Crystal; Symmetry; Functional; Electron effective mass [m0]
Rh2O3(II)-type ferric oxide; #60; r2SCAN+U; 6.40
RbBe2RhF8; #166; r2SCAN; 17.00
Sr2BiCrO6; #12; r2SCAN+U; 0.70
ordered Na0.5Li0.5PbBr3; #146; r2SCAN+rVV10; 1.50